Calculated properties

[DLPNO-CCSD(T)/CBS//B3LYP-D4 plus ωB97M-V/SMD solvation] aqueous cleavage of the Si-H bond of SiH2(CH3)-H (a cluster model of hydrogen-rich SiC or SiCO) by HF, 3 additional explicit water molecules, 1 M etchant, direct pathway without adduct formation (remark: this method missed its lab check; the change with temperature is unreliable): log10 of the reaction rate per bond in 1/s from the Eyring equation at 80 °C with 1 M etchant = -4.7
[ωB97M-V/C-PCM//B3LYP-D4] aqueous cleavage of the Si-H bond of Si(OSiH3)2(SiH3)-H (a cluster model of silicon's native oxide) by acid hydrolysis with H3O⁺, 3 additional explicit water molecules, 1 M etchant, direct pathway without adduct formation (remark: this method missed its lab check; the change with temperature is unreliable; probably too high, as the hydronium must stay beside the bond): log10 of the reaction rate per bond in 1/s from the Eyring equation at 80 °C with 1 M etchant = -7.6, log10 of the reaction rate per bond in 1/s from the Eyring equation at 160 °C with 1 M etchant = -5.6
[r2SCAN-D4/SMD//B3LYP-D4] reaction Si(OH)3-OTi(OH)3 + H2O assisted by H3PO4 (aqueous Si–O cleavage, Ti silicate cluster model), with 3 extra explicit water molecules and 1 M etchant, via an associative route (remark: this method missed its lab check; the change with temperature is unreliable; the metal has fewer neighbors than in many solids, so may react far more easily than its film; the metal may hold too few waters; forms with a further bridge, which can be much lower, were left out): log10 of the reaction rate per bond in 1/s from the Eyring equation at 80 °C with 1 M etchant = 0.5, log10 of the reaction rate per bond in 1/s from the Eyring equation at 160 °C with 1 M etchant = 2.8
[ωB97M-V/C-PCM//B3LYP-D4] W–O bond cleavage in WO2(OH)-OWO2OH (WO3 cluster model) by two HF molecules in aqueous solution, microsolvated by 3 additional H2O, c(preassociated etchant) = 1 mol/L, entering ligand first adds to the metal center (remark: this method missed its lab check; the change with temperature is unreliable; the metal has fewer neighbors than in many solids, so may react far more easily than its film; the metal may hold too few waters; ωB97M-V's barriers on metals are below measured ones; forms with a further bridge, which can be much lower, were left out): log₁₀(k_TST/s⁻¹) per bond (80 °C, [preassociated etchant] = 1 M) = 3.0